{"formula": "Ge2Se5", "sg": "C2/m", "xc": "PET-OMat-S (machine-learned potential)", "volume [Å³/atom]": 27.6}
{"formula": "LaCr2Si2", "sg": "I4/mmm", "case": "-1.6% uniaxial strain along [110]", "xc": "MACE-MPA-0 (machine-learned potential)", "energy relative to the unstrained cell [meV/atom]": 1.419, "uniaxial stress, positive in tension [GPa]": -1.588}
{"formula": "ordered Ge0.1875Si0.8125", "sg": "R3m", "case": "with the lattice vectors of Sn3Si13", "xc": "DFT-r2SCAN", "mean distance to the nearest neighbour [Å]": 2.438, "mean distance from the Ge site to its 4 nearest neighbours [Å]": 2.466}
{"formula": "C4H7BrClNS2", "sg": "Cc", "xc": "PET-MAD-S 1.6 (machine-learned potential)", "formation energy [eV/atom]": -0.14}
{"formula": "FeIn4", "sg": "Im-3m", "xc": "TPSS", "formation energy [eV/atom]": 0.11}
{"formula": "PtNi2IrSc2", "sg": "C2/c", "case": "applied [001]–[010] shear of +2.25%", "xc": "DFT-r2SCAN", "density of states within about 0.4 eV of the Fermi level [states/eV per atom]": 0.820, "energy relative to the unstrained cell [meV/atom]": 1.858, "shear stress [GPa]": 1.735}
{"formula": "PdHCl6", "sg": "C2/m", "xc": "rMS-RPBEl", "density of states within about 0.2 eV of the Fermi level [states/eV per atom]": 1.311}
{"formula": "TmAl2", "sg": "Fd-3m", "xc": "rSCAN", "spin polarisation near the Fermi level [%]": -79.35, "largest spin moment on one atom [μB]": 1.526}
{"formula": "Sn2In3PtSr3", "sg": "P-62m", "case": "uniaxial [0001] strain of +1%, laterally clamped", "xc": "DFT-PBEsol", "density of states within about 0.2 eV of the Fermi level [states/eV per atom]": 0.382, "energy relative to the unstrained cell [meV/atom]": 0.742, "uniaxial stress, positive in tension [GPa]": 0.903}
{"formula": "IrCs4S4", "sg": "C2/m", "xc": "PBEsol+SOC", "remark": "not the ground state", "net magnetic moment [μB/atom]": 0.31}
{"formula": "CO (carbon monoxide)", "sg": "F-43m", "xc": "r2SCAN+rVV10", "volume [Å³/atom]": 10.1}
{"formula": "GaIn3AsSb3", "sg": "Pm", "xc": "DFT-HSE06", "calculated band gap [eV]": 0.17}